Calculated properties

CSn3Zr5 [P6_3/mcm, No. 193], neutral Sn-on-Zr antisite (8-fold site), 36-atom cell, μi = μi(pure element) by DFT (r2SCAN) => formation energy E_f 1.75 eV
KNaTa2O6 [Amm2], neutral O vacancy (2-fold site), 40-atom cell, from the pure elements by DFT (r2SCAN) => formation energy E_f 6.26 eV
Pb3S4Sr [Cmmm, No. 65], neutral Pb vacancy (site 1 of 2), 32-atom cell, μi = μi(pure element) by DFT (r2SCAN) => formation energy E_f 3.22 eV
Cu4W [Pm, No. 6], neutral interstitial O, supercell size: 30 atoms, chemical potential limit: Cu-rich by DFT (r2SCAN) => formation energy E_f -2.29 eV
FePd6Y [P4/mmm, No. 123], neutral Y vacancy, 32-atom cell, μi = μi(pure element) by DFT (PBEsol) => formation energy E_f 5.12 eV
InN7Sc6 [R-3, No. 148], neutral interstitial H, 28-atom cell, μi = μi(pure element) by DFT (LDA) (remark: doubtful: it includes the strain energy of another functional's geometry) => formation energy E_f 0.73 eV
AlGaS3 [Pnma, No. 62], neutral Al vacancy, 40-atom cell, μi = μi(pure element) by DFT (PBEsol) (remark: doubtful: the cell, or its vacuum, may be too small for this result) => formation energy E_f 4.72 eV
TiSiO4 (titanium orthosilicate) [F-43m, No. 216], neutral Si-on-Ti antisite, 24-atom cell, μi = μi(pure element) by DFT (r2SCAN) => formation energy E_f 1.15 eV
AgCuGe2La [I-4m2, No. 119], neutral native La interstitial, 25-atom cell, μi = μi(pure element) by DFT (r2SCAN) => formation energy E_f 3.97 eV
GeS [Amm2], neutral Ge vacancy (4-fold site), 24-atom cell, Ge-rich by hybrid DFT (HSE06) (remark: doubtful: it includes the strain energy of another functional's geometry) => formation energy E_f 1.29 eV
K2CdPbO4 [P2/m], neutral H interstitial, 32-atom cell, from the pure elements by DFT (r2SCAN) => formation energy E_f 0.04 eV
FeRh2Al3 [P4/mmm], neutral Fe-on-Rh antisite, 24-atom cell, from the pure elements by DFT (LDA) (remark: doubtful: it includes the strain energy of another functional's geometry) => formation energy E_f 1.77 eV